Simulation summary

## NbTi3C4 in Pm-3m, no. 221
r²SCAN results
bulk modulus: 278 GPa

## Ti7Fe9O24 in P1, no. 1
r²SCAN+U results
bulk modulus: 189 GPa

## Fe11O12 in P-1, no. 2
r²SCAN+U results
bulk modulus: 172 GPa

## ReKO4 in P2_1/c, no. 14
r²SCAN+rVV10 results
bulk modulus: 19 GPa
measured: ReKO4 (I41/a): bulk modulus 18 GPa

## Zr3HfC2 in P-3m1, no. 164
r²SCAN results
bulk modulus: 124 GPa

## Ca2NI in R-3m, no. 166
r²SCAN+rVV10 results
bulk modulus: 58 GPa

## CoEr2BaO5 in Immm, no. 71
r²SCAN+U results
bulk modulus: 149 GPa

## C3N3Cl3 in C2/c, no. 15
r²SCAN+D4 results
bulk modulus: 11 GPa